FeGeB2O6 (P-1) (300 K) was studied in r2SCAN+U, where its cubic anharmonic force as a percentage of the harmonic force at classical thermal displacements equals 12, its percentage of the inverse lifetime of heat-carrying phonons due to four-phonon collisions equals 4 and its off-diagonal contribution to lattice thermal conductivity in percent equals 2.
CeMnAsO (P4/nmm) (at 600 K) was studied in r²SCAN, where its cubic anharmonic force as a percentage of the harmonic force at classical thermal displacements equals 25, its percentage of the inverse lifetime of heat-carrying phonons due to four-phonon collisions equals 13 and its off-diagonal contribution to lattice thermal conductivity in percent equals 3.
barium zinc ruthenium oxide (Ba6ZnRu2O12) (C2/m) (600 K) was studied in r²SCAN, where its cubic anharmonic force as a percentage of the harmonic force at classical thermal displacements equals 24 and its percentage of the inverse lifetime of heat-carrying phonons due to four-phonon collisions equals 13.
Within r2SCAN+rVV10, Ba3Se2S (C2/c) (300 K) is found to have a cubic anharmonic force as a percentage of the harmonic force at classical thermal displacements of 18 and a percentage of the inverse lifetime of heat-carrying phonons due to four-phonon collisions of 9.